First-principles data

Sr2AlGeAs (P-1), V_{Sr}^{0} (8-fold site), 30-atom simulation cell, with respect to the elemental phases by PET-MAD-S 1.6 (machine-learned potential) => formation energy 3.8 eV
In2GaAl3As6 (P31m), Al_{As}^{0} (next to 1 Al, 1 Ga and 2 In), 36-atom simulation cell, with respect to the elemental phases by DFT (LDA) (remark: doubtful: it includes the strain energy of another functional's geometry) => formation energy 2.4 eV